DFT results

At the r2SCAN meta-GGA level, MgRh4Sn6 [I-42m] shows a lightness in the CIE L*a*b* color space of 74, a CIE a* of -2, a color parameter b* of -2 and a chroma in the CIE L*a*b* colour space of 3.
According to r2SCAN meta-GGA, HoPdGa2 [Cmcm] has an average volume per atom of 18.1 Å3/atom.